First-principles data

When CdPbAs2 (P-4m2) (on the lattice of CdSnAs2) is calculated with r2SCAN, the average nearest-neighbor distance is 2.619 Å and the average distance from the Pb site to its 4 nearest neighbors is 2.688 Å.
When Nb$_{2}$Ni (I4/mcm) ((100) in-plane biaxial strain of +0.8%) is calculated with vdW-DF3-opt2, the DOS near E$_{F}$ (about ±0.2 eV) is 1.229 states/eV per atom.
When VNi$_{5}$ (P-62m) is calculated with BEEF-vdW, the formation energy from the elements is -0.13 eV per atom.
We ran SevenNet-l3i5 (machine-learned potential) on Ca$_{6}$Si$_{2}$O (Fm-3m) (remark: without LO-TO splitting) and found that its highest optical phonon frequency at Γ is 310 1/cm.
We ran r2SCAN on brownmillerite Sr2In2O5 (Ima2) (+0.8% uniaxial strain along [100]) and found that its E$_{strain}$ is 0.332 meV atom⁻¹ and its σ (uniaxial, tension positive) is 0.847 GPa.
When SrThBr6 (R-3) (+1% biaxial strain in the (0001) plane) is calculated with r2SCAN, the calculated smallest direct gap is 4.396 eV.
When AlB2-type yttrium diboride is calculated with vdW-DF-cx, the DOS near E$_{F}$ (about ±0.4 eV) is 0.348 states/eV per atom.
We ran rVV10 on Ta6O (C2/m) and found that its calculated E$_{gap}$ is 0.00 eV.
When ScRh$_{2}$Pt (P4/mmm) is calculated with BEEF-vdW, the formation energy from the elements is -0.77 eV per atom.
We ran HSE06 on KBi$_{2}$NbO$_{6}$ (C2/m) and found that its calculated E$_{gap}$ is 4.13 eV.
We ran GFN1-xTB (tight binding) on In$_{5}$N$_{4}$P (R3m) and found that its cell volume per atom is 19.1 A^3/atom.
We ran r2SCAN on Sn$_{3}$Ge$_{8}$Si (P3m1) (shear strain of +4.5% between the [11-20] and [0001] directions) and found that its E$_{strain}$ is 5.598 meV atom⁻¹ and its shear stress is 1.562 GPa.
When ZrMoSe$_{3}$Te (P3m1) (at 4 GPa) is calculated with r²SCAN+rVV10, the ΔV/V$_{0}$ is -8.121 %.
We ran rev-vdW-DF2 on LaBiRuAlO6 (R3) and found that its magnetic moment per atom is 0.10 Bohr magnetons per atom.
When Pd$_{2}$AgAu (P2/m) is calculated with PBEsol, the bulk modulus B is 175 GPa.
We ran PBEsol on KF$_{3}$ (R-3m) and found that its static dielectric constant κ is 7.8.
We ran PBEsol on MgAuZn2 (I4/mmm) and found that its bulk modulus B is 96 GPa.
We ran PBEsol on Mg$_{5}$ZnO$_{6}$ (P4/mmm) (at 3 GPa) and found that its cell volume per atom is 9.2 A^3/atom.
When K$_{2}$CdSnS$_{4}$ (I-42m) ((110) in-plane biaxial strain of +0.5%) is calculated with r2SCAN, the length of lattice vector a is 7.809 Å, the c-axis length is 6.796 Å, the ρ is 3.507 g cm⁻³, the average nearest-neighbor distance is 2.662 Å, the shortest Cd–neighbor distance in the first coordination shell is 2.600 Å and the maximum first-shell Cd–neighbour separation r$_{max}$ is 2.602 Å. Experiment gives unstrained K2CdSnS4 (monoclinic) a density of 3.209 g/cm³ (X-ray density).
We ran MACE-MPA-0 (machine-learned potential) on ordered CoPt$_{4}$Zn$_{0.5}$Cd$_{0.5}$ (I4/mmm) (at 15 GPa) and found that its minimum optical phonon frequency ω$_{min}$ at the Γ point (imaginary modes negative) is 65.75 1/cm.
We ran HLE16 on Sb$_{2}$Ge$_{2}$O$_{7}$ (C2/m) (at 12 GPa) and found that its average ε$_{∞}$ is 4.675 and its orientationally averaged refractive index in the long-wavelength limit is 2.162.
We ran vdW-DF3-opt1 on Au$_{2}$CdPbS$_{2}$Se$_{2}$ (Fmm2) and found that its DOS near E$_{F}$ (about ±0.2 eV) is 0.414 states/eV per atom.
We ran rVV10 on Pt$_{2}$GeO$_{6}$ (C2/m) and found that its bulk modulus B is 83 GPa.
We ran PBEsol on CsAcF$_{4}$ (P4/mmm) (under uniaxial strain of +3% in the [001] direction) and found that its static dielectric constant κ is 8.1.